## C interstitial (C_i) near the interface, nitrided SiO₂ on 4H-SiC polar faces, 0.4 Å into the 4H-SiC from interface 1, the Si face, (0001), of 4H-SiC against nitrided SiO2, bonded to 4 Si at charge +2, bonded to 4 Si at charge -2
TASK results
remark: one site in one model; the defect moves or rebonds away from this site; a charge may be bound only by the small cell; its depth differs with its charge; the same calculation in HSE06 missed its lab check
Et − Ev (+2/+1), 4H-SiC: 0.30 eV